Calculated properties

Nb3TeBr7 in P3m1, trigonal by TASK => electron effective mass 2.06 electron masses
Mg3PbSe2Te2 in Fmm2, orthorhombic by r2SCAN => electron effective mass 0.55 electron masses
B2PAs in I-42d, +1.6% uniaxial strain along [001] by HSE06 => electron effective mass 0.29 electron masses
BaSn7P10 in P1, triclinic by PBEsol (remark: doubtful) => electron effective mass 0.35 electron masses
FeSbSe in P21/c, -2.4% biaxial strain in the (001) plane by PBEsol (remark: doubtful) => electron effective mass 0.76 electron masses
Cd2Pb4Se3S3 in P1 by rMS-RPBEl (remark: doubtful) => electron effective mass 0.23 electron masses
TlCaSbCl6 in P312, trigonal by PBEsol => electron effective mass 1.20 electron masses
Mg2SiS4 in P-3m1, trigonal, -2% uniaxial strain along [11-20] by HSE06 => electron effective mass 0.33 electron masses
Ag2CuPO4 in P1, -1.6% uniaxial strain along [001] by r2SCAN => electron effective mass 0.94 electron masses
Na2InGaTe4 in I-42m, tetragonal by HSE06 => electron effective mass 0.16 electron masses
Mn2GeSe4 in I-42m, tetragonal, -0.8% uniaxial strain along [001] by HSE12s => electron effective mass 0.58 electron masses
GaSe2 in P1, triclinic by r2SCAN => electron effective mass 0.24 electron masses
Ti2PdS6 in P-1, triclinic by GLLB-SC (remark: doubtful) => electron effective mass 0.57 electron masses
Mg2Al2Se5 in P-3m1, at 1 GPa by rev-vdW-DF2 => electron effective mass 0.17 electron masses
AlB4N5 in I-4, tetragonal, +3% uniaxial strain along [001] by TPSS => electron effective mass 0.41 electron masses
AuInS2 in P42/m, +1% biaxial strain in the (001) plane, other dimensions held by LAK => electron effective mass 1.21 electron masses